According to HSE06+SOC, free holes in SnGeSi2 (I-42d, No. 122) has a Seebeck coefficient S at T = 600 K and doping concentration 1e+18 cm⁻³ of 528 μV/K, a Seebeck coefficient S at T = 600 K and doping concentration 1e+19 cm⁻³ of 334 μV/K, a Seebeck coefficient S at T = 600 K and doping concentration 1e+20 cm⁻³ of 165 μV/K and a Seebeck coefficient S at T = 600 K and doping concentration 1e+21 cm⁻³ of 62 μV/K.

According to r²SCAN+SOC, conduction electrons in Ag2CuSbSe4 (I-42m, No. 121) (remark: The undoped crystal's own electrons and holes change the coefficient by 10 μV/K or more up to 10²⁰ per cm³ at 300 K, up to 10²⁰ at 600 K and up to 10²¹ at 900 K, and the second set's often at heavier doping and lower temperature too. Those values, of which some even have their sign reversed, hang on the overlap, and on giving electrons and holes the same relaxation time. r2SCAN can close a real gap) has a Seebeck coefficient S at T = 600 K and doping concentration 1e+18 cm⁻³ of 15 μV/K, a Seebeck coefficient S at T = 600 K and doping concentration 1e+19 cm⁻³ of 14 μV/K, a Seebeck coefficient S at T = 600 K and doping concentration 1e+20 cm⁻³ of 1 μV/K and a Seebeck coefficient S at T = 600 K and doping concentration 1e+21 cm⁻³ of -60 μV/K.

At the HSE06+SOC level, electrons in Cu2GaAlS4 (I-4) shows a Seebeck coefficient S at T = 600 K and doping concentration 1e+18 cm⁻³ of -398 μV/K, a Seebeck coefficient S at T = 600 K and doping concentration 1e+19 cm⁻³ of -209 μV/K and a Seebeck coefficient S at T = 600 K and doping concentration 1e+20 cm⁻³ of -73 μV/K.

At the r²SCAN+SOC level, conduction electrons in BaMg2FeH8 (P-3m1, No. 164) shows a Seebeck coefficient S at T = 600 K and doping concentration 1e+18 cm⁻³ of -650 μV/K, a Seebeck coefficient S at T = 600 K and doping concentration 1e+19 cm⁻³ of -452 μV/K, a Seebeck coefficient S at T = 600 K and doping concentration 1e+20 cm⁻³ of -258 μV/K and a Seebeck coefficient S at T = 600 K and doping concentration 1e+21 cm⁻³ of -94 μV/K.